r2SCAN+rVV10 with HSE06 band edges predicts that Al on Mg's site in MgGa2Se2S2 (space group R-3m) (in the growth that favours it most) has an E_form (EF at midgap) of -0.59 eV.

DFT-r2SCAN predicts that a neutral missing oxygen atom in La4CuO7 (space group C2/m) (Wyckoff position 2b (0, 0.5, 0), in the O-rich limit) has a formation energy of 2.61 eV.

DFT-r2SCAN gives a neutral missing niobium atom in Cu3Au-type NbIr3 (Nb-rich growth conditions) a formation energy of 4.61 eV.

DFT-r2SCAN predicts that a (101) slab of Zn2SnSiP4 (space group I-4) (terminated by P over Zn, from the bulk band edges) has an EA of 4.04 eV.

DFT-r2SCAN predicts that a (0001) slab of Sr4Nb2O9 (space group P63/m) (terminated by a half layer of Sr over 3 O) has a half the trace of the surface stress tensor (tensile positive) of -0.3 N/m.

DFT-r2SCAN predicts that a (001) slab of sodium acid fluoride (space group Pnnm) (terminated by NaHF2 over NaHF2) has an energy of occupied surface states above the valence band maximum of 0.24 eV, an onset of empty surface states below the bulk CB edge of 0.20 eV and a half the trace of the surface stress tensor (tensile positive) of -0.2 N/m.

r2SCAN+rVV10 predicts that PuSbI6 (space group C2) has a V/N of 43.1 Å³/atom.

r2SCAN+rVV10 predicts that MgCdGe2As4 (space group I-4) has a dNN(Ge–As) of 2.43 Å, a dNN(Mg–As) of 2.60 Å and a dNN(Cd–As) of 2.64 Å.

DD-RSH-CAM gives hydrogen in an interstitial position in lutetium orthoniobate (space group P2/c) a trap level Et − Ev (+/0) of 4.44 eV, a trap depth Ec − Et (+/0) of 1.58 eV, a trap level Et − Ev (0/-) of 5.03 eV and a trap depth Ec − Et (0/-) of 0.99 eV.

r2SCAN with HSE06 band edges gives cobalt substituting for copper in wurtzite-stannite copper cadmium germanium selenide an E_ZPL (hole capture, initial charge 0) of 0.75 eV, a relaxation energy for hole capture in charge state 0 of 0.14 eV, an average phonon energy for hole capture in charge state 0 of 17 meV, a lower-bound Huang-Rhys factor for capture of a hole by the defect with charge 0 of 8.1, a ΔEb (classical, nonradiative hole capture, q = 0) of 0.69 eV and a photoluminescence peak energy for radiative recombination of a valence-band hole with the defect in charge state 0 of 0.61 eV.

r2SCAN+rVV10 predicts that Ba6Au2Zn (space group Fmmm) has a dNN(Ba–Au) of 3.37 Å and a dNN(Ba–Zn) of 3.43 Å.

Measurements on CuO (C2/c) find an ionisation energy of 5.3 eV. DFT-HSE06 gives a (112) slab of copper monoxide (space group P42/mmc) (terminated by CuO over CuO, from the bulk band edges) an IP of 5.82 eV.